First-principles data

[r2SCAN] NbZr2Si2 in P4/mbm: density of states within about 0.2 eV of the Fermi level = 0.387 states/eV per atom
[LDA] Al2PtTi in P4/mmm, on the lattice of TiNiAl2: density of states within about 0.2 eV of the Fermi level = 0.323 states/eV per atom, mean Fermi velocity = 4.245 10⁵ m/s
[LDA] Mo4Ti5 in P-3m1: density of states within about 0.2 eV of the Fermi level = 1.194 states/eV per atom
[PBEsol+DMFT] Ti3CrC2N2 in P-6m2: largest lasting moment of a d shell in the paramagnet = 1.576 μB, largest instantaneous moment of a d shell = 2.344 μB, mass enhancement of the quasiparticles = 2.788
[PBEsol+SOC] NiPt6Fe in P4/mmm, -2% biaxial strain in the (001) plane: density of states within about 0.2 eV of the Fermi level = 1.172 states/eV per atom, largest spin moment on one atom = 3.058 μB, largest orbital moment on one atom, in size = 0.084 μB
[MACE-MPA-0 (machine-learned potential)] AlInZn4O7 in P63/mmc: volume = 12.0 Å³ per atom
[GW (G0W0@HSE06)] BiSnSe3 in R-3: calculated smallest direct gap = 0.822 eV
[PBEsol] PtCoAs in F-43m, on the lattice of CoNiAs: calculated band gap = 0.00 eV
[r2SCANh] Al7P6Sb in Cm, at 2 GPa: calculated smallest direct gap = 1.239 eV
[SevenNet-0 (machine-learned potential)] LaNi3PtGa6 in Amm2: energy of formation = -0.58 eV per atom
[PBEsol] CeCu2Si2 in I4/mmm, at 8 GPa (remark: without LO-TO splitting): top optical phonon = 479 cm⁻¹
[rSCAN] CsAu in Pm-3m, at 4 GPa: hole mass (harmonic mean over directions) = 0.107 m_e
[MGGAC] C14H8S2 in P21/c, at 2 GPa: hole mass (harmonic mean over directions) = 2.076 m_e
[PET-OMat-S (machine-learned potential)] Al4PtGe in P4/mmm: lowest optical phonon at the zone centre (negative if imaginary) = 92.86 cm⁻¹
[PET-OMat-S (machine-learned potential)] K3BrI2 in Imm2: lowest optical phonon at the zone centre (negative if imaginary) = 18.69 cm⁻¹
[LDA] Cd2SrAs2 in P-3m1, +0.8% uniaxial strain along [0001]: energy relative to the unstrained cell = 0.397 meV/atom, uniaxial stress, positive in tension = 0.641 GPa